Calculated properties

monoclinic Nb<sub>4</sub>Ti (C2/m, No. 12) (uniaxial strain ∥ [100]: -0.8%) was studied in vdW-DF-cx, where its density of states within about 0.2 eV of the Fermi level equals 1.483 states/eV per atom.
Within WC, tetragonal CuCoCaSi<sub>2</sub> (I-4m2, No. 119) (remark: doubtful: it includes the strain energy of another functional's geometry) is found to have a formation energy of -0.49 eV per atom.
Within HSE06, trigonal Ge<sub>6</sub>SSe<sub>3</sub>Te<sub>2</sub> (P3m1, No. 156) (+3% isotropic strain within the (0001) plane) is found to have a lattice constant a of 4.107 Å, a lattice constant c of 20.30 Å, a density of 5.374 g/cm³, a mean distance to the nearest neighbour of 2.723 Å, a shortest distance from Ge to its first shell of neighbours of 2.625 Å and a strain normal to the (0001) plane of -3.412 %.
rhombohedral SnGe<sub>3</sub>C<sub>10</sub> (R3m, No. 160) was studied in PBEsol, where its formation energy equals 0.78 eV per atom.
tetragonal TbNaO<sub>2</sub> (I4<sub>1</sub>/amd, No. 141) was studied in MACE-MPA-0 (machine-learned potential), where its formation energy equals -2.91 eV per atom.
Within SevenNet-l3i5 (machine-learned potential), Pd8CuAuIn6 (I4/mmm) is found to have a volume of 17.4 Å³ per atom.
Within PBEsol, orthorhombic AgC<sub>2</sub>N<sub>3</sub> (Pnma, No. 62) (remark: doubtful) is found to have a hole mass (harmonic mean over directions) of 1.206 m_e.
triclinic WHf<sub>2</sub>In<sub>4</sub>O<sub>12</sub> (P1, No. 1) was studied in LDA, where its density of states within about 0.4 eV of the Fermi level equals 0.277 states/eV per atom.
Within r2SCAN, monoclinic SnCdCu<sub>2</sub>S<sub>2</sub>Se<sub>2</sub> (Pc, No. 7) is found to have an energy relative to the Fmm2 order of -1.690 meV/atom.
orthorhombic AgPd<sub>3</sub>Fe (Cmcm, No. 63) was studied in PBEsol (remark: without LO-TO splitting), where its highest zone-center phonon equals 223 cm⁻¹.
Within PET-OMat-S (machine-learned potential), rhombohedral Al<sub>2</sub>Ga<sub>3</sub>In<sub>2</sub>As<sub>7</sub> (R3m, No. 160) (remark: without LO-TO splitting) is found to have a highest zone-center phonon of 355 cm⁻¹.
tetragonal InLuCs<sub>2</sub>I<sub>6</sub> (P4/mmm, No. 123) was studied in MACE-MPA-0 (machine-learned potential) (remark: without LO-TO splitting), where its highest zone-center phonon equals 141 cm⁻¹.
Within HSE06, NaCaLuH6 (P-6) is found to have a formation energy of -0.57 eV per atom.
Within HSE06, trigonal Bi<sub>2</sub>Cd (P-3m1, No. 164) is found to have a density of states within about 0.2 eV of the Fermi level of 0.325 states/eV per atom and a mean Fermi velocity of 9.304 10⁵ m/s.
Within PBEsol, tetragonal CdPb<sub>2</sub>S<sub>3</sub> (I4/mmm, No. 139) is found to have a bulk modulus of 57 GPa.
Within r2SCAN, Mg4In4Al (Cm) is found to have a density of 4.800 g/cm³, a mean distance to the nearest neighbour of 3.076 Å, a lattice constant a of 13.66 Å, a lattice constant b of 4.323 Å, a lattice constant c of 9.447 Å and a β of the conventional cell of 133.6 °.
cubic PbSr<sub>3</sub>O<sub>4</sub> (Pm-3m, No. 221) was studied in HSE03, where its computed smallest direct gap equals 2.034 eV and its hole mass (harmonic mean over directions) equals 0.177 m_e.
Within PBEsol, trigonal Ni<sub>3</sub>Co<sub>4</sub>Ag (P3m1, No. 156) (-1.5% isotropic strain within the (0001) plane) is found to have a magnetic moment of 1.03 μB per atom.
MgIn2S3 (P-3m1) (on the lattice of MgY2S3) was studied in HSE06, where its computed band gap equals 0.00 eV.
trigonal Au<sub>2</sub>ScYSi<sub>2</sub> (P3m1, No. 156) (pressure: 8 GPa) was studied in mBEEF, where its volume equals 17.7 Å³ per atom.
Within PBEsol, cubic PbCo<sub>2</sub>Mn (Fm-3m, No. 225) (uniaxial strain ∥ [001]: +0.75%) is found to have a volume of 13.5 Å³ per atom.
cubic In<sub>3</sub>YN<sub>4</sub> (Pm-3m, No. 221) was studied in PBEsol, where its bulk modulus equals 171 GPa.
tetragonal Al<sub>5</sub>Co<sub>4</sub>Ti (P4/mmm, No. 123) was studied in OFR2, where its volume equals 12.1 Å³ per atom.
kesterite Cu2ZnSnSe4 (I-4) (+3% shear strain between [100] and [001]) was studied in PET-OMat-S (machine-learned potential), where its energy relative to the unstrained cell equals 2.244 meV/atom and its shear stress equals 1.001 GPa.